HfCp2Cl2 adsorbed on Ru(0001), with a quarter layer of O in hcp hollows (2×2), coverage 0.99 per nm², intact; r2SCAN+rVV10; Bader charge on the adsorbate (net, positive for electron loss) 0.16 e; work function change upon adsorption -1.44 eV